Calculated properties

Within rev-vdW-DF2//r2SCAN+rVV10, the reaction InH* + F* + SiH4(g) → InH2* + SiH3F(g) at a top In atom (originally bonded to 6 F) on InF3(01-12) surface (periodic surface cell, 1.17 nm² in area) (remark: not checked against measurements; a state may be metastable) is found to have a reaction energy of the ligand's uptake of -0.41 eV.
Within HSE06-D3//r2SCAN+rVV10, 3-hexyne adsorbed on diamond(100)-(2×1), with one H on each dimer atom (associative (non-dissociative) adsorption at 0.99 nm⁻²) (remark: not checked against measurements) is found to have an adsorption energy (negative if bound) of -0.52 eV.
monoclinic P21/c Hf0.5Zr0.5O2 with 6.25% cation-site Er doping and 1.56% of O sites vacant for charge compensation (no applied stress, one SQS realization with cell contents Hf15Zr15Er2O63) was studied in r2SCAN+rVV10, where its effective coordination number of O equals 3.4 and its d_mean(O), bond length equals 2.137 Å.
gaseous RhCp(CO)2 (name: dicarbonyl(cyclopentadienyl)rhodium) was studied in ωB97M-V//ωB97X-D3(BJ), where its ΔE_relax (cation, neutral geometry → cation geometry) equals -0.34 eV.
An O atom (bonded to 2 In and 2 Zn at 1.91 to 2.26 Å) in amorphous In-Ga-Zn oxide (In:Ga:Zn = 2:1:2) (defect-free, quenched sample 3) was studied in LAK on r2SCAN geometries (remark: such values missed their lab check; a learned potential made the glass), where its ¹⁷O quadrupolar coupling constant C_Q equals 2.27 MHz.
A Sn-on-Al substitution in zinc-blende aluminium antimonide (defect charge of +1) was studied in r2SCAN, where its isotropic on-site force constant of Sn equals 9.0 eV/Å².
the aqueous half-reaction [RuO2(H2O)4]²⁺ + 2 e⁻ ⇌ [Ru(OH)4(H2O)2] was studied in PBE0-D3(BJ)/SMD//B3LYP-D4 with 12 explicit outer waters (remark: the method's mean absolute error on like measurements is 0.19 V), where its standard-state reduction potential referenced to SHE equals 1.42 V.
Within PBEsol on rescaled r2SCAN geometries, an unsupported 0.83-nm-thick nanosheet with (100) faces, made of iridium monosilicide [Pnma, #62] (atomic layers: 9, termination: Si on Ir (both surfaces), as-cut outer layer spacing: 1.00 Å) is found to have a DOS at EF of 0.547 states/(eV atom).